First-principles data

HSE run on Sr2RuGa [R3m], +1.5% biaxial strain in the (0001) plane, other dimensions held (remark: without LO-TO splitting) finished: highest zone-center phonon = 224 cm⁻¹
PET-MAD-S 1.6 (machine-learned potential) run on NiBa₃O₄ [I4/mmm] (remark: without LO-TO splitting) finished: highest zone-center phonon = 591 cm⁻¹